Formula  Space group  Case  Method  Remark  Enthalpy relative to the Ibam structure [meV/atom]
silicon dioxide (SiO2)  Pnma, orthorhombic  at a pressure of 8 GPa  rigid-ion Morse (force field)  doubtful: it includes the strain energy of another functional's geometry  -491.1